Simulation summary

With DFT-r2SCAN, we obtain for the (011) surface of GeO2 (Fdd2) (remark: perhaps lowered by a distortion) an E_surf of 0.61 J/m^2.
Calculations on the (001) surface of LaBi3Ni4O12 (P1) with r2SCAN+U (remark: may be polar) yield an E_surf of 0.94 J/m^2.
With DFT-r2SCAN, we obtain for a (10-3) slab of monoclinic Pd5Se4 (P21/c) an E_surf of 0.58 J/m^2.
With r2SCAN+rVV10, we obtain for a (01-1) slab of triclinic As16S17 (P1) an E_surf of 0.18 J/m^2.
With DFT-r2SCAN, we obtain for a (110) slab of chalcopyrite CaGeN2 an E_surf of 1.47 J/m^2.
Calculations on a (110) slab of monoclinic Mo5Cr11 (Pm) with r2SCAN+rVV10 yield an E_surf of 3.03 J/m^2.
With DFT-r2SCAN, we obtain for a (112) slab of tetragonal double perovskite Sr2CaWO6 an E_surf of 1.20 J/m^2.
With DFT-r2SCAN, we obtain for a (001) slab of tetragonal Fe5Co (P4/mmm) an E_surf of 2.56 J/m^2.
With DFT-r2SCAN, we obtain for a (010) slab of orthorhombic Zr3ZnO (Cmcm) an E_surf of 1.60 J/m^2.
Calculations on a (111) slab of tetragonal ordered Hf0.5Ti0.5Ir3 (P4/mmm) with DFT-r2SCAN yield an E_surf of 2.93 J/m^2.
With r2SCAN+rVV10, we obtain for the (221) surface of La3AlTe6 (Cmc21) an E_surf of 0.51 J/m^2.
Calculations on a (001) slab of tetragonal Mg3MnO4 (I4/mmm) with r2SCAN+U yield an E_surf of 0.99 J/m^2.
Calculations on a (102) slab of tetragonal Mn3Co4Al (I4/mmm) with DFT-r2SCAN yield an E_surf of 2.63 J/m^2.
Calculations on a (01-15) slab of rhombohedral Dy2Hg3 (R-3m) with DFT-r2SCAN yield an E_surf of 0.87 J/m^2.
With DFT-r2SCAN, we obtain for a (0001) slab of hexagonal Hf2ZrN (P63/mmc) an E_surf of 1.92 J/m^2.
With DFT-r2SCAN, we obtain for a (2-1-11) slab of trigonal Fe2Ni7 (P-31m) an E_surf of 2.12 J/m^2.